Calculated properties

formula	space group	system	method	remark	result	measured
C15 NbCr<sub>2</sub>	-	bismuth substituting for chromium, substitution level 1/16	DFT-LDA	-	density of states within about 0.4 eV of the Fermi level 1.060 states/eV per atom	-
BiSO<sub>3</sub>F	P2<sub>1</sub>/m	-	SevenNet-0 (machine-learned potential)	-	formation energy -1.55 eV per atom	-
Cu6BiSbSe8	Amm2	-	DFT (PBEsol)	-	formation energy -0.12 eV per atom	-
InSnSb	R3m	(11-20) face, 8.5-Å-thick slab	DFT-LDA	doubtful: it includes the strain energy of another functional's geometry	surface energy 0.48 J/m²	-
Cd<sub>2</sub>ZnS<sub>2</sub>Se	R3	iodine substituting for selenium (next to 4 Cd), substitution level 1/4	r2SCAN+SOC	doubtful: it includes the strain energy of another functional's geometry	substitution energy 1.64 eV	-
AuGeTe<sub>4</sub>	-	(100)-oriented film, thickness: approx. 10 Å, indexing: ordered cell	DFT (r2SCAN)	-	work function 4.96 eV	-
Mo<sub>2</sub>Se<sub>3</sub>Te	P-6m2	bromine substituting for tellurium, substitution level 1/6	r2SCAN+D3(BJ)	-	lattice constant a 3.344 Å; lattice constant c 26.51 Å; mean distance from the doped site to its 3 nearest neighbours 2.603 Å; change in volume per atom -0.964 %	-
OsRuAl<sub>4</sub>	Pmc2<sub>1</sub>	-	DFT (PBEsol)	-	density of states within about 0.4 eV of the Fermi level 0.387 states/eV per atom	-
Cs6Li9S2Br13	P1	far pair	hybrid DFT (HSE06)	doubtful: the cells may differ in a second way, such as a distortion that only some of them made, so their differences needn't come from the stated change	interaction energy of the pair (negative for attraction) 0.055 eV	-
α-cadmium diphosphide	-	nickel substituting for cadmium, substitution level 1/8	DFT-LDA	doubtful: it includes the strain energy of another functional's geometry	substitution energy 0.54 eV	-
Hf<sub>2</sub>ZrTiN<sub>4</sub>	P3m1	(11-20) face, 7.7-Å-thick slab	DFT (r2SCAN)	-	density of states within about 0.2 eV of the Fermi level 0.498 states/eV per atom	-
BaCoS<sub>2</sub>O<sub>8</sub>	C2/m	-	DFT (PBEsol)	-	formation energy -1.78 eV per atom	-
Sr<sub>2</sub>AgGa<sub>3</sub>Ge<sub>4</sub>	P-4m2	neutral gallium monovacancy (5-fold site), pure-element reservoirs, 30-atom supercell	DFT-LDA	doubtful: it includes the strain energy of another functional's geometry	formation energy 0.77 eV	-
Rb<sub>4</sub>Hg<sub>2</sub>O	C2/m	(010) face, 10.6-Å-thick slab	r2SCAN+D3(BJ)-ATM	-	density of states within about 0.2 eV of the Fermi level 0.523 states/eV per atom	-
IrPd<sub>2</sub>Te<sub>6</sub>	P-31m	-	vdW-DF-cx	-	density of states within about 0.4 eV of the Fermi level 0.428 states/eV per atom	-
Ta2Nb4As3P3	C2	Si substituting for P (next to 3 Nb and 3 Ta), 1 in 9	hybrid DFT (HSE06)	-	theoretical gap between filled and empty levels 0.000 eV	-
Ca<sub>2</sub>Pd<sub>6</sub>As<sub>3</sub>	P-62m	-	SevenNet-0 (machine-learned potential)	-	formation energy -0.70 eV per atom	-
Mg2NF	I41/amd	(110) surface, 5.9 Å film	DFT (r2SCAN)	-	electron affinity 2.83 eV	-
ZrTiCSe	P6<sub>3</sub>mc	neutral carbon monovacancy, 32-atom simulation cell	DFT (r2SCAN)	-	mean outward shift of the defect site's first shell of neighbours 0.092 Å; largest shift of a host atom 0.137 Å	-
LaNiO<sub>6</sub>I	P312	-	DFT (PBEsol)	-	shear modulus (Hill average) 49.74 GPa; Young's modulus (Hill average) 132.8 GPa; elastic constant C11 218.5 GPa; elastic constant C12 118.8 GPa; elastic constant C13 93.25 GPa; elastic constant C33 174.3 GPa	-
MgAu<sub>5</sub>Al	P4/mmm	copper substituting for gold (12-fold site), substitution level 1/20	hybrid DFT (HSE06)	-	density of states within about 0.4 eV of the Fermi level 0.254 states/eV per atom	-
Ti<sub>6</sub>GaSn<sub>2</sub>	P31m	-	optB88-vdW	-	density of states within about 0.4 eV of the Fermi level 1.041 states/eV per atom	-
NaCl-type plutonium phosphide	-	tellurium substituting for phosphorus, substitution level 1/16	DFT (PBEsol)	-	density of states within about 0.4 eV of the Fermi level 2.911 states/eV per atom; spin polarisation near the Fermi level 94.23 %; net spin moment of the cell 79.51 μB; largest spin moment on one atom 4.564 μB	-
Hf<sub>4</sub>S<sub>2</sub>Se<sub>5</sub>Te	Pm	neutral selenium monovacancy (site 2 of 5), 48-atom simulation cell	DFT (PBEsol)	doubtful	net spin moment of the cell 0.000 μB	-
Pt<sub>3</sub>AgGa<sub>2</sub>	P4/mmm	(110) face, 6.1-Å-thick slab	DFT (PBEsol)	doubtful	work function 4.88 eV	-
CaSn<sub>2</sub>S<sub>3</sub>	I4/mmm	(110) face, 5.7-Å-thick slab	rev-vdW-DF2	doubtful: it includes the strain energy of another functional's geometry	surface energy 0.32 J/m²	-
CsRbNa4P2	Pmm2	-	M06-SX	-	theoretical band gap 0.61 eV	-
ScPd7Ga2	I4/mmm	Li substituting for Pd (4-fold site), 7.14% Li	DFT (PBEsol)	-	density of states within about 0.4 eV of the Fermi level 0.265 states/eV per atom	-
silicon dioxide (SiO<sub>2</sub>)	R-3	-	r2SCAN0	-	theoretical widest gap near the Fermi level 8.572 eV; theoretical gap between filled and empty levels 8.572 eV	SiO2 (amorphous, fused silica): band gap 9.0 eV (298 K)
ZrSnSe4	P-1	-	vdW-DF-C09	-	density of states within about 0.4 eV of the Fermi level 0.362 states/eV per atom	-
MoReS<sub>3</sub>Se	P2/m	2D sheet, 4 ML	DFT (r2SCAN)	-	work function 4.36 eV	-
CoAl3	P63/mmc	(0001) surface, 3.7 Å film	rVV10	-	work function 3.95 eV	-